Task: estimate the WC result for Y$_2$HfTiO$_7$ [C2/m] (C2/m configuration, 0% heteroatomic pairs).
Answer: formation energy -3.63 eV/atom

Task: estimate the PBE result for NaLaZr$_2$O$_6$ [I$\bar{4}$2m] (in the unit cell of NaLaRu$_2$O$_6$).
Answer: theoretical band gap 3.83 eV